Calculated properties

| compound | symmetry | system | functional | result |
|---|---|---|---|---|
| orthorhombic CaLaAuSSe2 | No. 63 | at 4 GPa | M08-SO | calculated minimum direct energy gap 4.075 eV |
| cubic LiHfRhGe | No. 216 | - | WC | volume 14.8 Å³ per atom |